[r²SCAN+rVV10] SiO2(101) surface in the α-cristobalite phase with a silanol number of 4.9 OH/nm² (single silanols), etch step (*O)SnF3 + H2O(g) → *OH + SnF3(OH)(g) (H2O breaking the last Sn-O back bond; once the site has reacted with 2 HF; Sn in place of the reacting Si atom; the site also has a dative bond to *OH), computational cell spanning 1.63 nm² in the surface plane (remark: this method missed its lab check on barriers; a better way to the gas may need less; a higher saddle may lie on the way; other bonds change too; the saddle may be that of another motion): ΔE_overall (maximum of later-state minus earlier-state energy, incl. desorption) = 2.51 eV